r2SCAN with semicore states run on amorphous In-Ga-Zn-O (In:Ga:Zn = 2:3:1), O atom (bonded to 1 In, 2 Ga and 1 Zn at 1.88 to 2.54 Å), defect-free, quenched sample 7 (remark: such values missed their lab check; a learned potential made the glass) finished: C_Q (e²qQ/h) of ¹⁷O = -2.07 MHz
HSE06 on r2SCAN geometries run on a-InGaO (In:Ga = 2:1), O atom (bonded to 3 In and 1 Ga; 3.16 Å from the defect) at an O vacancy (charge +2; the missing O was bonded to 2 In and 2 Ga; nearest metals In at 1.8 Å, Ga at 2.1 Å, In at 2.2 Å, Ga at 2.6 Å and Ga at 3.4 Å) (remark: such values missed their lab check; a learned potential made the glass; includes a lasting rearrangement of the glass; the sign means little, as η is near 1) finished: C_Q (e²qQ/h) of ¹⁷O = 2.58 MHz
r2SCAN with semicore states run on amorphous In-Ga-Zn-O (In:Ga:Zn = 3:2:1), O atom (bonded to 2 In and 1 Ga at 1.84 to 2.16 Å), defect-free, quenched sample 4 (remark: such values missed their lab check; a learned potential made the glass) finished: C_Q (e²qQ/h) of ¹⁷O = 3.66 MHz
HSE06 on r2SCAN geometries run on a-InZnO (In:Zn = 1:3), O atom (neighbours Zn at 1.92 Å (which has 4 O), Zn at 1.93 Å (4 O), Zn at 1.96 Å (3 O), Zn at 1.97 Å (4 O); 2.51 Å from the defect) at an O vacancy holding two H (charge 0; as two H on metals; the missing O was bonded to 1 In and 3 Zn; nearest metals In at 2.0 Å, Zn at 2.1 Å, Zn at 2.1 Å, Zn at 2.3 Å and In at 3.3 Å) (remark: such values missed their lab check; a learned potential made the glass) finished: C_Q (e²qQ/h) of ¹⁷O = -0.93 MHz, η (EFG) = 0.26